Computed values

Ba2NiIrO6 (P6_3mc, No. 186) by r²SCAN => ΔEf -1.93 eV atom⁻¹